{"compound": "La-Sc-Au-Al compound LaScAu₄Al₂", "space_group": "R3̄m", "method": "r2SCAN", "unscreened plasma energy of free electrons [eV]": 5.01, "least unscreened plasma energy over polarisations [eV]": 3.85, "lowest plasmon [eV]": 12.51, "plasmonic quality −ε1/ε2 at 633 nm": 0.72, "sunlight absorbed by an opaque piece [%]": 36, "daylight through a 10 nm film [%]": 35}
{"compound": "lithium manganese tin oxide Li₂MnSn₃O₈", "space_group": "R3̄m", "method": "r²SCAN+U", "sizes of spin moments (with spin-orbit coupling, Mn) [μB]": 4.27}